## trigonal TiMo2VS8 (space group P3m1), Ta on the Mo site (site 1 of 2), on 1 of 6 sublattice sites
DFT (r2SCAN) results
electronic density of states near the Fermi level (within about 0.4 eV): 0.263 states/eV per atom
spin polarization near the Fermi level: -7.23 %
M_tot per cell: 2.908 μB
maximum spin magnetic moment on a single atom: 0.994 μB

## cubic AgAu3Sn4Sb4 (space group P-43m)
hybrid DFT (HSE06) results
theoretical energy band gap: 0.00 eV

## hexagonal MgAu2Ga (10-10) surface (space group P63/mmc), film 11.4 angstroms in thickness
DFT (r2SCAN) results
mean nearest-neighbour distance: 2.638 Å
distance between the top and bottom atomic planes of the slab: 9.887 Å
shortest interatomic distance d_min: 2.534 Å

## tetragonal Sc3ZnAl2 (space group P4/mmm), Li on the Zn site, on 1 of 4 sublattice sites
hybrid DFT (HSE06) results
electronic density of states near the Fermi level (within about 0.4 eV): 0.400 states/eV per atom